## Mg2Zn3Te5 [I-4m2], neutral Zn vacancy (site 1 of 2), 30-atom cell, from the pure elements
DFT-r2SCAN results
formation energy: 3.07 eV